Tl3InCl4 (space group #160) by r2SCAN+rVV10 -> density 6.08 g/cm³, cohesive energy 3.01 eV/atom
Ra7Ba2Bi2S6 (space group #44) by r2SCAN+rVV10 -> density 5.82 g/cm³, energy above competing phases 120 meV/atom, cohesive energy 4.18 eV/atom, states at Fermi level 0.04 per eV per atom
LiCuFe2Te4 (space group I-42m) by DFT (r2SCAN) -> density 5.22 g/cm³, energy above competing phases 81 meV/atom, cohesive energy 3.24 eV/atom
Cs2Zr5Xe3S10 (space group C2/m) by DFT (r2SCAN) -> density 4.33 g/cm³, cohesive energy 4.51 eV/atom, states at Fermi level 0.35 per eV per atom
MnV2O5 (space group #9) by r2SCAN+U -> density 4.68 g/cm³, energy above competing phases 37 meV/atom
BaSrCuNbO6 (space group #216) by DFT (r2SCAN) -> density 6.26 g/cm³, cohesive energy 5.66 eV/atom
HgMn2O4 (space group #141) by r2SCAN+U -> density 7.23 g/cm³, energy above competing phases 17 meV/atom
KCuMn3S4 (space group #67) by DFT (PBE) -> density 3.16 g/cm³, energy above competing phases -7 meV/atom, cohesive energy 3.88 eV/atom
Mg3TeO6 (space group R-3) by DFT (r2SCAN) -> density 4.47 g/cm³, energy above competing phases -49 meV/atom, cohesive energy 4.78 eV/atom [experiment: density 4.47 g/cm³ (rhombohedral Mg3TeO6 type, X-ray density)]
AgErS2 (space group #109) by DFT (r2SCAN) -> density 6.56 g/cm³, energy above competing phases 19 meV/atom
BaNi2Ge2O8 (space group #2) by r2SCAN+U -> density 5.19 g/cm³, energy above competing phases 86 meV/atom
kosmochlor (NaCrSi2O6) by r2SCAN+U -> density 3.59 g/cm³, energy above competing phases -37 meV/atom [experiment: density 3.6 g/cm³ (kosmochlor, given as specific gravity)]
SrO2 (space group #194) by DFT (r2SCAN) -> density 3.99 g/cm³, energy above competing phases 76 meV/atom, cohesive energy 4.50 eV/atom [experiment: SrO2 (I4/mmm): density 4.78 g/cm³]
LaY3Be2O8 (space group #4) by DFT (r2SCAN) -> density 5.74 g/cm³, energy above competing phases 56 meV/atom, cohesive energy 6.86 eV/atom
CsAu2As (space group #62) by DFT (r2SCAN) -> density 7.50 g/cm³, energy above competing phases 92 meV/atom, cohesive energy 2.96 eV/atom, states at Fermi level 0.10 per eV per atom
Cd3PI3 (space group #6) by r2SCAN+rVV10 -> density 5.02 g/cm³, energy above competing phases 12 meV/atom, cohesive energy 2.20 eV/atom
Fr2Ac3SbPo4 (space group #166) by r2SCAN+rVV10 -> density 7.38 g/cm³, energy above competing phases 4 meV/atom
CrAsO4 (space group #14) by r2SCAN+U -> density 5.54 g/cm³, energy above competing phases -62 meV/atom
TlYb2AsTe4 (space group #35) by DFT (r2SCAN) -> density 7.49 g/cm³, cohesive energy 3.23 eV/atom
Ba2Cr(BO3)2 (space group #12) by r2SCAN+U -> density 4.86 g/cm³, energy above competing phases 0 meV/atom
Ba2BiMnO6 (space group Fm-3m) by r2SCAN+U -> density 7.51 g/cm³, energy above competing phases 52 meV/atom, states at Fermi level 0.09 per eV per atom
W6OsGa (space group #200) by DFT (r2SCAN) -> density 18.24 g/cm³, cohesive energy 7.26 eV/atom, states at Fermi level 1.03 per eV per atom
CaMnN2 (space group #122) by DFT (PBEsol) -> density 4.21 g/cm³, states at Fermi level 0.46 per eV per atom
AgInS2 (space group #119) by DFT (PBE) -> density 1.70 g/cm³, energy above competing phases 169 meV/atom, cohesive energy 3.01 eV/atom [experiment: AgInS2 (chalcopyrite, I-42d): density 5 g/cm³ (low-temperature form)]
CeZn6Al3 (space group #65) by DFT (r2SCAN) -> density 5.93 g/cm³, energy above competing phases 61 meV/atom, cohesive energy 2.55 eV/atom, states at Fermi level 0.34 per eV per atom
LiIrCdH6 (space group F-43m) by DFT (r2SCAN) -> density 6.75 g/cm³, cohesive energy 2.92 eV/atom
Cs2TeAt6 (space group #225) by DFT (r2SCAN) -> density 6.10 g/cm³, energy above competing phases -36 meV/atom
SnSe (space group #63) by DFT (PBE) -> density 5.91 g/cm³, energy above competing phases 12 meV/atom, cohesive energy 3.32 eV/atom [experiment: SnSe (Pnma): density 6.18 g/cm³ (theoretical (fully dense) density), cohesive energy 619 kJ/mol (heats of formation)]
LiVMoO6 (space group #8) by r2SCAN+U -> density 3.97 g/cm³, energy above competing phases 11 meV/atom
YMn2B2 (space group I4/mmm) by DFT (PBE) -> density 6.07 g/cm³, energy above competing phases 67 meV/atom, cohesive energy 5.26 eV/atom, states at Fermi level 0.50 per eV per atom
SbTeI (space group #156) by r2SCAN+rVV10 -> density 5.72 g/cm³, energy above competing phases -28 meV/atom, cohesive energy 2.51 eV/atom [experiment: SbTeI (orthorhombic): density 5.96 g/cm³ (X-ray density)]
NiFeF6 (space group #83) by r2SCAN+U -> density 3.64 g/cm³, states at Fermi level 0.163 per eV per atom